compound, symmetry, system, functional, remark, result
In2SeS, -, "two-dimensional crystal, isotropic in-plane strain of +0.5%", r²SCAN, -, harmonic mean of the directional hole effective masses 3.219 mₑ
SrHfO3, Imma, -, GGA-PBEsol, -, harmonic mean of the directional hole effective masses 2.157 mₑ
zinc-blende SiGe, -, "+1.5% equibiaxial strain in (001), other strain components zero", GFN1-xTB (tight binding), -, "harmonic mean of the directional hole effective masses 0.197 mₑ; E_strained − E_unstrained 5.263 meV per atom; average in-plane normal stress (+ tensile, − compressive) 2.331 GPa"
Na2TaNbO6, R3, +1% axial strain along [0001] at fixed cross-section, GGA-PBEsol, doubtful, harmonic mean of the directional hole effective masses 2.866 mₑ
Pb2SSe, Amm2, -, revPBE, -, harmonic mean of the directional hole effective masses 0.216 mₑ
Ti3SiO8, C2, -, GGA-PBEsol, doubtful, harmonic mean of the directional hole effective masses 1.489 mₑ
Mg2SnTiO6, P4/mmm, -, GGA-PBE, doubtful, harmonic mean of the directional hole effective masses 1.456 mₑ
Al3PAs2, P3m1, applied [11-20]–[0001] shear of +3%, GGA-PBE, -, harmonic mean of the directional hole effective masses 0.289 mₑ; E_strained − E_unstrained 2.365 meV per atom; shear stress component 1.116 GPa
MgGaAlSe4, I-4, pressurized to 4 GPa, r2SCAN+D4, -, harmonic mean of the directional hole effective masses 1.392 mₑ
Pb2HfTiO6, P4/mmm, -, PBE+U, -, harmonic mean of the directional hole effective masses 0.452 mₑ
KMgLaTeO6, F-43m, -, GGA-PBE, doubtful, harmonic mean of the directional hole effective masses 1.254 mₑ
Bi2Te3, -, sheet, GGA-PBEsol, doubtful, harmonic mean of the directional hole effective masses 0.517 mₑ
Ba2AlTaO6, P4/mmm, applied [100]–[001] shear of +1.8%, GGA-PBEsol, doubtful, harmonic mean of the directional hole effective masses 1.332 mₑ
SnGeO4, Pmn2_1, uniaxial [100] strain of -2%, mBJ, -, harmonic mean of the directional hole effective masses 1.839 mₑ
La2ScAlO6, P4/mmm, -, GGA-PBEsol, doubtful, harmonic mean of the directional hole effective masses 1.132 mₑ
W2MoS5Se, Cm, -, GFN1-xTB (tight binding), -, harmonic mean of the directional hole effective masses 1.072 mₑ